Simulation summary

HSE06, intrinsic part, bands filled at 300 K predicts that GaGeIr [P4mm, #99] has a spin Hall conductivity (HSE06) of 708 ħ/e S/cm and an unconventional spin Hall conductivity (HSE06, spin polarisation along the spin flow) of 6 ħ/e S/cm. HSE06, intrinsic part, bands filled at 300 K gives As₂Bi₁₃ [P3̄m1, #164] a spin Hall conductivity (HSE06) of 845 ħ/e S/cm and an unconventional spin Hall conductivity (HSE06, spin polarisation along the spin flow) of 210 ħ/e S/cm. HSE06, intrinsic part, bands filled at 300 K gives FeB-type hafnium monosilicide [Pnma, #62] a spin Hall conductivity (HSE06) of -1165 ħ/e S/cm and an unconventional spin Hall conductivity (HSE06, spin polarisation along the spin flow) of 171 ħ/e S/cm. HSE06, intrinsic part, bands filled at 300 K gives Bi₂Ge₂Te₅ [P3̄m1, #164] a spin Hall conductivity (HSE06) of -6 ħ/e S/cm and an unconventional spin Hall conductivity (HSE06, spin polarisation along the spin flow) of 5 ħ/e S/cm. HSE06, intrinsic part, bands filled at 300 K gives BiTe2 [C2/m] a spin Hall conductivity (HSE06) of 448 ħ/e S/cm and an unconventional spin Hall conductivity (HSE06, spin polarisation along the spin flow) of 125 ħ/e S/cm. HSE06, intrinsic part, bands filled at 300 K predicts that Bi₃In₄Sb [Fm3̄m, #225] has a spin Hall conductivity (HSE06) of 205 ħ/e S/cm and an unconventional spin Hall conductivity (HSE06, spin polarisation along the spin flow) of 0 ħ/e S/cm. HSE06, intrinsic part, bands filled at 300 K predicts that CHf₂S MAX phase has a spin Hall conductivity (HSE06) of -566 ħ/e S/cm and an unconventional spin Hall conductivity (HSE06, spin polarisation along the spin flow) of 38 ħ/e S/cm. HSE06, intrinsic part, bands filled at 300 K gives AgBi₄Te₂ [P3̄m1, #164] a spin Hall conductivity (HSE06) of 522 ħ/e S/cm and an unconventional spin Hall conductivity (HSE06, spin polarisation along the spin flow) of 227 ħ/e S/cm. HSE06, intrinsic part, bands filled at 300 K gives La₃SrTe₄ [Pm3̄m, #221] a spin Hall conductivity (HSE06) of -4 ħ/e S/cm and an unconventional spin Hall conductivity (HSE06, spin polarisation along the spin flow) of 0 ħ/e S/cm. HSE06, intrinsic part, bands filled at 300 K predicts that MgMoOs2 [Fm-3m] has a spin Hall conductivity (HSE06) of 281 ħ/e S/cm and an unconventional spin Hall conductivity (HSE06, spin polarisation along the spin flow) of 0 ħ/e S/cm. HSE06, intrinsic part, bands filled at 300 K gives Ca₃Pb₆ThTl₂ [P3̄m1, #164] a spin Hall conductivity (HSE06) of 613 ħ/e S/cm and an unconventional spin Hall conductivity (HSE06, spin polarisation along the spin flow) of 302 ħ/e S/cm. HSE06, intrinsic part, bands filled at 300 K predicts that Po₃Zr [P2₁/m, #11] has a spin Hall conductivity (HSE06) of 164 ħ/e S/cm and an unconventional spin Hall conductivity (HSE06, spin polarisation along the spin flow) of 178 ħ/e S/cm. HSE06, intrinsic part, bands filled at 300 K predicts that Ir₃MgRu₂ [P4mm, #99] has a spin Hall conductivity (HSE06) of 1287 ħ/e S/cm and an unconventional spin Hall conductivity (HSE06, spin polarisation along the spin flow) of 586 ħ/e S/cm. HSE06, intrinsic part, bands filled at 300 K predicts that PtTl₂ [I4/mcm, #140] has a spin Hall conductivity (HSE06) of 900 ħ/e S/cm and an unconventional spin Hall conductivity (HSE06, spin polarisation along the spin flow) of 335 ħ/e S/cm. HSE06, intrinsic part, bands filled at 300 K predicts that tantalum monocarbide (TaC) [P6₃/mmc, #194] has a spin Hall conductivity (HSE06) of -912 ħ/e S/cm and an unconventional spin Hall conductivity (HSE06, spin polarisation along the spin flow) of 50 ħ/e S/cm. HSE06, intrinsic part, bands filled at 300 K gives AgIrMg₂ [Fm3̄m, #225] a spin Hall conductivity (HSE06) of 976 ħ/e S/cm and an unconventional spin Hall conductivity (HSE06, spin polarisation along the spin flow) of 0 ħ/e S/cm. HSE06, intrinsic part, bands filled at 300 K predicts that BiSb₃ [R3m, #160] has a spin Hall conductivity (HSE06) of 472 ħ/e S/cm and an unconventional spin Hall conductivity (HSE06, spin polarisation along the spin flow) of 211 ħ/e S/cm. HSE06, intrinsic part, bands filled at 300 K gives Ge₂Po₂Te₃ [R3̄m, #166] a spin Hall conductivity (HSE06) of 258 ħ/e S/cm and an unconventional spin Hall conductivity (HSE06, spin polarisation along the spin flow) of 50 ħ/e S/cm. HSE06, intrinsic part, bands filled at 300 K gives C₇Ta₁₃Ti [P3, #143] a spin Hall conductivity (HSE06) of -1374 ħ/e S/cm. HSE06, intrinsic part, bands filled at 300 K predicts that CaTl₂ [P6₃/mmc, #194] has a spin Hall conductivity (HSE06) of 310 ħ/e S/cm and an unconventional spin Hall conductivity (HSE06, spin polarisation along the spin flow) of 213 ħ/e S/cm. HSE06, intrinsic part, bands filled at 300 K predicts that Bi₄Te [P3̄m1, #164] has a spin Hall conductivity (HSE06) of 773 ħ/e S/cm and an unconventional spin Hall conductivity (HSE06, spin polarisation along the spin flow) of 207 ħ/e S/cm. HSE06, intrinsic part, bands filled at 300 K predicts that CHf₃S₂ [P6₃/mmc, #194] has a spin Hall conductivity (HSE06) of -461 ħ/e S/cm and an unconventional spin Hall conductivity (HSE06, spin polarisation along the spin flow) of 93 ħ/e S/cm. HSE06, intrinsic part, bands filled at 300 K gives Bi₂MoTe₂ [Pmm2, #25] a spin Hall conductivity (HSE06) of 50 ħ/e S/cm and an unconventional spin Hall conductivity (HSE06, spin polarisation along the spin flow) of 55 ħ/e S/cm. HSE06, intrinsic part, bands filled at 300 K gives Sb4Te3 [R-3m] a spin Hall conductivity (HSE06) of 580 ħ/e S/cm and an unconventional spin Hall conductivity (HSE06, spin polarisation along the spin flow) of 180 ħ/e S/cm. HSE06, intrinsic part, bands filled at 300 K gives GeIrLu [Pnma, #62] a spin Hall conductivity (HSE06) of 25 ħ/e S/cm and an unconventional spin Hall conductivity (HSE06, spin polarisation along the spin flow) of 48 ħ/e S/cm. HSE06, intrinsic part, bands filled at 300 K gives D024 Pt₃Zr a spin Hall conductivity (HSE06) of 52 ħ/e S/cm. HSE06, intrinsic part, bands filled at 300 K gives HLiNb₂O₃Ta [P4/mmm, #123] (remark: without its moments) a spin Hall conductivity (HSE06) of -757 ħ/e S/cm and an unconventional spin Hall conductivity (HSE06, spin polarisation along the spin flow) of 182 ħ/e S/cm.